SiOCH(CH3)2 adsorbed on Si-terminated TiSi2(111) (Strukturbericht C54) by RPBE//rev-vdW-DF2 (remark: the same calculation in rev-vdW-DF2 missed its lab check) -> formation energy w.r.t. CH4(g) + H2O(g) + SiH4(g) + H2(g) 2.39 eV
Cl on O's site in amorphous In-Ga-Zn oxide (In:Ga:Zn = 4:1:1), at an O site originally bonded to In at 2.12 Å, In at 2.15 Å, In at 2.17 Å, In at 2.20 Å, Fermi level at the conduction band minimum, against ½Cl2 and ½O2 by HISS (remark: a learned potential made the glass; not checked against measurements; one site in one model) -> energy required to form the defect in charge state +1 2.53 eV
H adatom on Rh(111) already carrying 4.0 CHC species/nm², 1.01 nm² cell by rev-vdW-DF2 (remark: this method missed its lab check on clean surfaces; the surface itself rearranges) -> formation energy relative to H2(g) -0.54 eV, ΔE_ads relative to the clean surface (positive = weaker adsorption) -0.02 eV
CH2CHCHC adsorbed on Al/Ni-terminated NiAl(110) by rev-vdW-DF2 (remark: this method missed its lab check) -> E_f (vs. CH4(g), H2(g)) 5.00 eV
oxygen vacancy near the interface of germanium (001) with Al2O3, 1.4 Å into the amorphous Al2O3 from interface 1, the upper (001) face of Ge against Al2O3, at a site bonded to 1 Al + 1 Ge, Fermi level at the VBM of Ge, against O2 molecules by HSE06 (remark: one site in one model; includes a wider rearrangement of the stack; not converged with the cell's size; a lower structure may be missing; not checked against measurements) -> formation energy of the +2 charge state 2.30 eV
atomic B adsorbed on Ir(111) by r2SCAN+rVV10//rev-vdW-DF2 (remark: the same calculation in rev-vdW-DF2 missed its lab check) -> E_f (vs. BH3(g), H2(g)) -1.64 eV
interstitial O2 in amorphous Ga-Zn-O (Ga:Zn = 5:1), at a site beside a void where it rests at charge 0 as a triplet O2 molecule, with O bonded to no metal, and O bonded to no metal, Fermi level at the conduction band minimum, against O2 gas by HISS (remark: a learned potential made the glass; not checked against measurements, and a related check on crystals missed; without dispersion; one site in one model) -> energy required to form the defect in charge state 0 0.83 eV, energy required to form the defect in charge state -1 -0.87 eV, energy required to form the defect in charge state -2 -2.12 eV
(CH3)3CN adsorbed on the nitrogen-terminated (10-11) face of epsilon-phase TaN by RPBE//rev-vdW-DF2 (remark: the same calculation in rev-vdW-DF2 missed its lab check) -> formation energy E_f with respect to gaseous CH4, NH3 and H2 2.44 eV
SiFI2 adsorbed on Si-terminated IrSi(011) (axes b < a < c) by rev-vdW-DF2 (remark: this method missed its lab check; some starts fell apart, so it may be short-lived) -> formation energy w.r.t. HF(g) + SiH4(g) + HI(g) + H2(g) -4.46 eV
O at an interstitial site in amorphous In-Ga-Zn oxide (In:Ga:Zn = 1:3:6 at. ratio), at a site where it rests at charge 0 as a peroxide ion, with O bonded to Ga at 1.92 Å, Zn at 2.23 Å, and O bonded to Ga at 1.92 Å, Ga at 1.94 Å, Fermi level at the conduction band minimum, against ½O2 by HISS (remark: a learned potential made the glass; not checked against measurements, and a related check on crystals missed; a single hole may be bound too weakly; one site in one model; a lower form of another sort isn't counted) -> energy required to form the defect in charge state -1 0.07 eV
CH3NHCCH2 adsorbed on Co/Si-terminated CoSi(100) by optB88-vdW//rev-vdW-DF2 (remark: the same calculation in rev-vdW-DF2 missed its lab check) -> formation energy E_f with respect to gaseous CH4, NH3 and H2 2.46 eV
O vacancy in the vicinity of the a-In3GaZn2O8/a-Al2O3 interface, 3.2 Å into the amorphous Al2O3 from interface 1, at a site bonded to 3 Al, Fermi level at the VBM of amorphous In3GaZn2O8, against O2 molecules by r2SCAN (remark: one site in one model; not checked against measurements) -> formation energy of the +1 charge state 3.96 eV, formation energy of the 0 charge state 5.87 eV
single F-for-O substitution in an amorphous oxide with cation composition In:Ga:Zn = 10:1:1, at an O site originally bonded to Ga at 1.87 Å, In at 2.19 Å, In at 2.31 Å, Fermi level at the conduction band minimum, against ½F2 and ½O2 by HISS (remark: a learned potential made the glass; not checked against measurements; one site in one model) -> energy required to form the defect in charge state +1 -1.04 eV
CHC adsorbed on δ-Ni2Si(100) (b < a < c setting) with Ni termination by optB88-vdW//rev-vdW-DF2 (remark: the same calculation in rev-vdW-DF2 missed its lab check) -> E_f (vs. CH4(g), H2(g)) 3.25 eV
surface-bound SiHCl on (210)-oriented TiSi (silicon termination, axial lengths b < c < a) by optB88-vdW//rev-vdW-DF2 (remark: the same calculation in rev-vdW-DF2 missed its lab check) -> formation energy E_f with respect to gaseous SiH4, HCl and H2 -1.59 eV
amorphous indium gallium oxide (1:2 In:Ga) with one O replaced by F, at an O site originally bonded to Ga at 1.88 Å, Ga at 1.91 Å, Ga at 1.95 Å, Fermi level at the conduction band minimum, against ½F2 and ½O2 by r2SCAN (remark: a learned potential made the glass; not checked against measurements; one site in one model; in a larger cell the conduction band may take its electrons) -> energy required to form the defect in charge state -1 1.43 eV
Ru(CH3C(O)CC(CH3)O)(acac)2 adsorbed on Al-terminated RuAl(100), acac: acetylacetonate by rev-vdW-DF2 (remark: this method missed its lab check; close to its periodic image, so may depend on the cell's size) -> formation energy relative to Ru(s), CH4(g), H2O(g) and H2(g) 11.26 eV
adsorbed cyclo-CCCH2CH2CCCHCH on the (0001) surface of ruthenium by optB88-vdW//rev-vdW-DF2 (remark: the same calculation in rev-vdW-DF2 missed its lab check) -> E_f (vs. CH4(g), H2(g)) 7.62 eV
Si-terminated hexagonal MoSi2(10-11) with adsorbed MoO(OH) by r2SCAN+rVV10//rev-vdW-DF2 (remark: the same calculation in rev-vdW-DF2 missed its lab check) -> energy of formation from Mo(s), H2O(g) and H2(g) -1.94 eV
Ge vacancy close to the interface of a Si0.5Ge0.5 epilayer pseudomorphically strained to Si(001), 4.9 Å into the Si0.5Ge0.5 from interface 1, at a site bonded to 2 Ge + 2 Si, Fermi level at the VBM of Si0.5Ge0.5, against Ge by HSE06 (remark: one site in one model; not checked against measurements) -> formation energy of the 0 charge state 3.08 eV, formation energy of the -1 charge state 3.46 eV, formation energy of the -2 charge state 3.98 eV
CN adsorbed on Si-terminated CoSi2(111) precovered with 16.1 Si per nm², 1.12 nm² cell by RPBE//rev-vdW-DF2 (remark: the same calculation in rev-vdW-DF2 missed its lab check on clean surfaces) -> formation energy E_f with respect to gaseous CH4, NH3 and H2 2.82 eV, ΔE_ads relative to the clean surface (positive = weaker adsorption) -0.21 eV
amorphous gallium zinc oxide (1:5 Ga:Zn) with one O replaced by Cl, mean over sites, Fermi level at the conduction band minimum, against ½Cl2 and ½O2 by r2SCAN (remark: a learned potential made the glass; not checked against measurements) -> energy required to form the defect in charge state +1 1.60 eV
F on O's site in amorphous Ga2O3, at an O site originally bonded to Ga at 1.79 Å, Ga at 1.86 Å, Ga at 1.98 Å, Fermi level at the conduction band minimum, against ½F2 and ½O2 by HSE06 (remark: a learned potential made the glass; not checked against measurements; one site in one model; the ion has left its site, so it's more like an interstitial near a neutral vacancy) -> energy required to form the defect in charge state -1 0.57 eV
F at an interstitial site in amorphous In-Ga-Zn oxide (In:Ga:Zn = 1:1:2 at. ratio), at a site where it rests at charge -1 as a fluoride ion, with F bonded to Zn at 2.05 Å, In at 2.12 Å, Fermi level at the conduction band minimum, against ½F2 by HSE06 (remark: a learned potential made the glass; not checked against measurements; one site in one model) -> energy required to form the defect in charge state -1 -3.14 eV
O vacancy in the vicinity of the a-SiO2/a-Hf0.5Zr0.5O2 interface, 5.6 Å into the amorphous Hf0.5Zr0.5O2 from interface 1, at a site bonded to 3 Zr, Fermi level at the VBM of amorphous Hf0.5Zr0.5O2, against O2 molecules by HISS (remark: one site in one model; not checked against measurements) -> formation energy of the +1 charge state 1.42 eV, formation energy of the 0 charge state 6.39 eV, formation energy of the -2 charge state 17.21 eV
OOH adsorbed on Pt(111) by RPBE//rev-vdW-DF2 (remark: the same calculation in rev-vdW-DF2 missed its lab check; some starts fell apart, so it may be short-lived) -> E_f (vs. H2O(g), H2(g)) 4.24 eV
nitrogen-on-oxygen substitutional defect in InGaZnO4 (amorphous, 3 K/ps cooling), at an O site originally bonded to Zn at 1.99 Å, In at 2.03 Å, In at 2.05 Å, Fermi level at the conduction band minimum, against ½N2 and ½O2 by HSE06 (remark: a learned potential made the glass; not checked against measurements, and a related check on crystals missed; a single hole may be bound too weakly; one site in one model) -> energy required to form the defect in charge state 0 4.64 eV
BHCl adsorbed on the Co(0001) surface by rev-vdW-DF2 (remark: this method missed its lab check) -> formation energy E_f with respect to gaseous BH3, HCl and H2 -2.49 eV
interstitial fluorine in amorphous indium zinc oxide (In:Zn = 1:1), at a site where it rests at charge -1 as a fluoride ion, with F bonded to Zn at 2.18 Å, In at 2.22 Å, In at 2.36 Å, In at 2.46 Å, Fermi level at the conduction band minimum, against ½F2 by HSE06 (remark: a learned potential made the glass; not checked against measurements; one site in one model) -> energy required to form the defect in charge state -1 -3.16 eV
interstitial O near the interface of HfO2/SiO2 on Si(001), 1.1 Å into the amorphous SiO2 from interface 1, the upper (001) face of Si against SiO2, bonded to 2 Si at charge 0, bonded to 2 Si at charge -2, Fermi level at the VBM of Si, against O2 molecules by HSE06 (remark: one site in one model; not converged with the cell's size; its depth differs with its charge; not checked against measurements) -> formation energy of the -1 charge state 1.72 eV
O vacancy close to the interface between SiO2 and the underlying Si3N4, 5.1 Å into the amorphous SiO2 from interface 1, at a site bonded to 2 Si, Fermi level at the VBM of amorphous Si3N4, against O2 molecules by HISS (remark: one site in one model; not checked against measurements) -> formation energy of the 0 charge state 5.95 eV
SiN(C(CH3)(NCH(CH3)2))(CH(CH3)2) on a NiSi(111) surface with Ni and Si atoms in its terminating layer by rev-vdW-DF2 (remark: this method missed its lab check) -> formation energy w.r.t. CH4(g) + NH3(g) + SiH4(g) + H2(g) 4.16 eV